Calculated properties

1. amorphous HfO2 with 6.7 OH/nm², reaction O-H* + InMe3 → O-InMe2* + CH4 (InMe3 = trimethylindium) at a full inhibitor layer of butanethiol (bound by BuSH + OH* → C4H9S* + H2O; 3.3 per nm²), surface cell area 1.19 nm², p = 10 Pa: transition-state theory on optB88-vdW//r²SCAN+rVV10 (remark: not checked against measurements; one patch of a glass that a learned potential made; with estimated vibrations) log10 of the net turnover frequency in s⁻¹ at 150 °C, neglecting competing reactions 1.8, log10 of the net turnover frequency in s⁻¹ at 250 °C, neglecting competing reactions 1.1, log10 of the net turnover frequency in s⁻¹ at 350 °C, neglecting competing reactions 0.6
2. amorphous Al2O3 with 7.2 OH/nm², tris(acetylacetonato)ruthenium adsorbed, A = 2.22 nm² per cell: transition-state theory on HSE06-D3(BJ)//r²SCAN+rVV10 (remark: not checked against measurements; a lower, reacted state exists; one patch of a glass that a learned potential made; the slab has a lower form) Arrhenius parameter E_a of molecular desorption at 250 °C 1.62 eV, log10[k_des,mol (s⁻¹)] at 150 °C 2.3, log10[k_des,mol (s⁻¹)] at 250 °C 6.0, log10[k_des,mol (s⁻¹)] at 350 °C 8.5, log10[k_des,mol (s⁻¹)] at 450 °C 10.3
3. bare TiN(100), GaCl3 adsorbed on a full inhibitor layer of butanethiol (bound by BuSH → C4H9S* + ½ H2; 5.6 per nm²), 1.78 nm² cell: optB88-vdW//r²SCAN+rVV10 (remark: not checked against measurements; the reference layer relaxed to a lower form) adsorption energy for molecular (undissociated) adsorption, negative if favorable -0.47 eV
4. bare tungsten(110), tetrakis(tert-butoxo)hafnium adsorbed on a full inhibitor layer of butanethiol (bound by BuSH → C4H9S* + ½ H2; 6.1 per nm²), A = 1.48 nm² per cell: optB88-vdW//r²SCAN+rVV10 (remark: not checked against measurements) adsorption energy for molecular (undissociated) adsorption, negative if favorable -0.92 eV
5. amorphous SiO2 with 4.1 OH/nm², reaction O-[C3H9Si]* + Y(MeCp)3 → O-Y(MeCp)2* + [C3H9Si]MeCp (Y(MeCp)3 = tris(methylcyclopentadienyl)yttrium) at a full inhibitor layer of (dimethylamino)trimethylsilane (bound by SiMe3(NMe2) + H* → SiC3H9* + C2H7N; 2.8 per nm²), A = 1.45 nm² per cell: HSE06-D3(BJ)//r²SCAN+rVV10 (remark: not checked against measurements; a higher saddle may lie on the way; one patch of a glass that a learned potential made; the slab has a lower form) energy of the transition state with respect to the separated reactants 3.04 eV, activation energy E_a referenced to the adsorbed state 3.85 eV
6. bare copper(111), reaction Ru(tmm)(CO)3 → Ru(tmm)(CO)2* + CO* (Ru(tmm)(CO)3 = tricarbonyl(trimethylenemethane)ruthenium) at a full inhibitor layer of octylphosphonic acid (bound by OctPO3H2 → PC8H18O3* + ½ H2; 5.4 per nm²), surface cell area 1.48 nm², p = 10 Pa: transition-state theory on optB88-vdW//r²SCAN+rVV10 (remark: not checked against measurements; a surface atom is drawn up, over an unknown barrier; from a constrained structure, not a true saddle; the final products' energy is unknown; the inhibitors move aside, over an unknown barrier; with estimated vibrations) log10 of the net turnover frequency in s⁻¹ at 150 °C, neglecting competing reactions -73.0, log10 of the net turnover frequency in s⁻¹ at 250 °C, neglecting competing reactions -59.3, log10 of the net turnover frequency in s⁻¹ at 350 °C, neglecting competing reactions -49.9
7. bare ruthenium(10-10), reaction MoCl5 → MoCl4* + Cl* at a full inhibitor layer of aniline (bound by aniline → C6H6N* + ½ H2; 3.3 per nm²), A = 0.92 nm² per cell: r²SCAN+rVV10 (remark: its electronic state is in doubt; r2SCAN+rVV10's magnetism here may be an artefact; the inhibitors move aside, over an unknown barrier) QTAIM charge of the reacting Ru atom at the transition state 0.27 e, QTAIM charge of the reacting Mo atom at the transition state 1.87 e, QTAIM charge of the reacting Cl atom at the transition state -0.54 e